First-principles data

When vanadium (V, which isn't a vacancy) on Y's site in cubic Y2O3 [Ia-3] (on the Y site with 6 O neighbours at a mean 2.28 Å, net spin 0 μB at charge +2 and 1 μB at charge +1) is calculated with DD-r²SCAN (remark: the host also self-traps holes; such values missed their lab check), the emission width at 0 K (hole capture at charge +1) is 0.49 eV. We ran HISS on an Ag atom occupying an In lattice site in bixbyite In2O3 [Ia-3] (on the In site with 6 O neighbours at a mean 2.19 Å, net spin 0 μB at charge 0 and 1 μB at charge -1) (remark: the host also self-traps holes; such values missed their lab check) and found that its emission width at 0 K (hole capture at charge -1) is 0.50 eV. When Bi at a substitutional site next to a native Si interstitial in Si (net spin 0 μB at charge +1 and 1 μB at charge 0, in a metastable form at charge +1) is calculated with DFT-HSE06 (remark: it has rearranged away from the named sites; such values missed their lab check), the emission width at 0 K (electron capture at charge +1) is 0.05 eV and the emission width at 0 K (hole capture at charge 0) is 0.05 eV.